DFT results

Al2CO [#187], neutral V_Al (next to 3 C and 2 O), cell size N_atoms = 32; HSE06 (remark: doubtful); total spin magnetic moment of the cell 0.500 μ_B; largest single-site spin moment (m_max) 0.063 μ_B
MnHfO3 [#161], neutral V_Mn, cell size N_atoms = 40; LDA; total spin magnetic moment of the cell 3 μ_B; largest single-site spin moment (m_max) 3.784 μ_B
Ga4Al4P7As [#156], Ge_P (site 3 of 7), 4.76% Ge substitution; PBEsol (remark: doubtful); total spin magnetic moment of the cell 0.044 μ_B; largest single-site spin moment (m_max) 0.008 μ_B
In3GaTeSe3 [P3m1], As substituting for Se (site 3 of 3), 16.7% As; LDA (remark: doubtful); total spin magnetic moment of the cell 0.000 μ_B; largest single-site spin moment (m_max) 0.000 μ_B
wurtzite BAs [#186], neutral V_B, cell size N_atoms = 36; PBEsol (remark: doubtful); total spin magnetic moment of the cell 0.258 μ_B; largest single-site spin moment (m_max) 0.050 μ_B
BeZnSe2 [#122], Al_Zn, sublattice concentration 1/8; PBE (remark: doubtful: the moment doesn't fit the electron count, so bands are partly filled on this k-mesh); total spin magnetic moment of the cell 0.523 μ_B; largest single-site spin moment (m_max) 0.091 μ_B
CdZn2Te3 [#186], Al_Zn (site 1 of 2), sublattice concentration 1/12; r²SCAN+D3(BJ)-ATM (remark: doubtful); total spin magnetic moment of the cell 0.111 μ_B; largest single-site spin moment (m_max) 0.027 μ_B
GeSi2N4 [Pm], Ga substituting for Ge (site 1 of 2), 1 in 4; r2SCAN (remark: doubtful: the moment doesn't fit the electron count, so bands are partly filled on this k-mesh); total spin magnetic moment of the cell 0.751 μ_B; largest single-site spin moment (m_max) 0.196 μ_B
PbMnO4 [#65], Bi_Mn, -1.2% biaxial strain in the (001) plane ({001} in the parent tetragonal cell), 1/4 doping; PBE (remark: doubtful: the moment doesn't fit the electron count, so bands are partly filled on this k-mesh); total spin magnetic moment of the cell 8.476 μ_B; largest single-site spin moment (m_max) 2.526 μ_B
W3MoO12 [#75], Ta_W (site 1 of 3), sublattice concentration 1/6; PBE (remark: doubtful); total spin magnetic moment of the cell 0.000 μ_B; largest single-site spin moment (m_max) 0.000 μ_B
CaMn2Sb2 [#164], Sn_Sb, sublattice concentration 1/12; PBEsol (remark: doubtful); total spin magnetic moment of the cell 0.131 μ_B; largest single-site spin moment (m_max) 4.175 μ_B
Ba2HfZrO6 [#123], F_O (next to 2 Zr), sublattice concentration 1/18; r2SCAN (remark: doubtful); total spin magnetic moment of the cell 0.222 μ_B; largest single-site spin moment (m_max) 0.045 μ_B
Hf2N2S [#164], vanadium replacing Hf, sublattice concentration 1/12; HSE06; total spin magnetic moment of the cell 1 μ_B; largest single-site spin moment (m_max) 1.106 μ_B
LaYAl2O6 [#155], neutral V_Al, cell size N_atoms = 40; PBE; total spin magnetic moment of the cell 2.999 μ_B; largest single-site spin moment (m_max) 0.363 μ_B
wurtzite AlN [P63mc], Ge substituting for Al, 1 in 18; LDA; total spin magnetic moment of the cell 0.910 μ_B; largest single-site spin moment (m_max) 0.385 μ_B
MoPO5 [#85], neutral V_Mo, cell size N_atoms = 28; PBEsol; total spin magnetic moment of the cell 1.999 μ_B; largest single-site spin moment (m_max) 1.332 μ_B
In4AlP4As [#8], neutral As_i, cell size N_atoms = 30; LDA (remark: doubtful); total spin magnetic moment of the cell 0.418 μ_B; largest single-site spin moment (m_max) 0.060 μ_B
GaAlB2N4 [#38], neutral V_N (next to 2 B), cell size N_atoms = 32; PBEsol; total spin magnetic moment of the cell 1 μ_B; largest single-site spin moment (m_max) 0.079 μ_B
MgZn2O3 [P3m1], neutral Zn vacancy (site 2 of 2), under +0.75% of biaxial strain in the (0001) plane ({111} on the underlying cubic axes), 24-atom cell; WC; total spin magnetic moment of the cell 1.996 μ_B; largest single-site spin moment (m_max) 0.268 μ_B
MnBiSbTe4, Si substituting for Sb in a sheet, 1 in 4; PBE; total spin magnetic moment of the cell 19 μ_B; largest single-site spin moment (m_max) 4.358 μ_B
YSc3InN5 [Cm], neutral Sc vacancy (site 3 of 3), 30-atom cell; LAK (remark: doubtful: the moment doesn't fit the electron count, so bands are partly filled on this k-mesh); total spin magnetic moment of the cell 2.308 μ_B; largest single-site spin moment (m_max) 0.297 μ_B
GeSi4C5 [#119], Al_Ge, sublattice concentration 1/5; r²SCAN+D3(BJ) (remark: doubtful); total spin magnetic moment of the cell 0.213 μ_B; largest single-site spin moment (m_max) 0.008 μ_B
MgMnO2 [#12], Fe_Mn, sublattice concentration 1/8; PBEsol; total spin magnetic moment of the cell 1 μ_B; largest single-site spin moment (m_max) 4.026 μ_B
rock salt MgS [#225], As_S, 12.5% As substitution; PBE (remark: doubtful); total spin magnetic moment of the cell 0.408 μ_B; largest single-site spin moment (m_max) 0.139 μ_B
GeC3O8 [C2], Ga substituting for C (site 2 of 2), 1 in 6; PBEsol; total spin magnetic moment of the cell 1 μ_B; largest single-site spin moment (m_max) 0.144 μ_B
Fe4Co3Pd [Im-3m], neutral Co vacancy, 32-atom cell; r2SCAN (remark: doubtful); total spin magnetic moment of the cell 70.23 μ_B
InGaAl2N4 [Cm], neutral Al vacancy (site 4 of 4), 32-atom cell; PBEsol (remark: doubtful: the moment doesn't fit the electron count, so bands are partly filled on this k-mesh); total spin magnetic moment of the cell 2.472 μ_B; largest single-site spin moment (m_max) 0.476 μ_B
Y2HfTiO7 [Cm], neutral Li interstitial, 33-atom cell; PBEsol; total spin magnetic moment of the cell 1 μ_B; largest single-site spin moment (m_max) 0.584 μ_B
Sn3Ge2SiN8 [Pm], neutral Sn vacancy (site 1 of 3), 28-atom cell; r²SCAN+rVV10; total spin magnetic moment of the cell 4 μ_B; largest single-site spin moment (m_max) 0.674 μ_B
Pb2ZrTiO6 [#99], Bi_Zr, sublattice concentration 1/4; PBE; total spin magnetic moment of the cell 1 μ_B; largest single-site spin moment (m_max) 0.287 μ_B
TiNbCo4 [#216], Ta_Nb, sublattice concentration 1/4; PBE (remark: doubtful); total spin magnetic moment of the cell 6.258 μ_B
HfSnS3Se [#156], Br_S (site 2 of 3), sublattice concentration 1/12; r²SCAN+D3(BJ) (remark: doubtful: the moment doesn't fit the electron count, so bands are partly filled on this k-mesh); total spin magnetic moment of the cell 0.540 μ_B; largest single-site spin moment (m_max) 0.097 μ_B